Calculated properties

Calculations on the gas-phase reaction SnH3F → SnH2 + HF with ωB97M(2)//PBE0-D3(BJ) (remark: not checked against measurements) yield a ΔH^‡(298 K), single step of 217.3 kJ/mol.
Calculations on an isolated neutral Sr–Nb atom pair (projectile: Nb, target: Sr at rest, energy: lab frame, scattering: classical, potential: repulsive part, state: lowest found) with scalar-relativistic r2SCAN (remark: not checked against measurements) yield a Sn at 206 eV of 505 eV Å², a Sn at 618 eV of 956 eV Å², a Sn at 2060 eV of 1700 eV Å² and a Sn at 6181 eV of 2650 eV Å².